Simulation summary

r2SCAN run on GaSbO3 (Cc, No. 9) finished: shear modulus = 39.2 GPa, Young's modulus = 90.0 GPa, Poisson ratio = 0.15, density = 5.37 g/cm³, hydrostatic bulk modulus = 31.8 GPa, universal anisotropy index = 1.4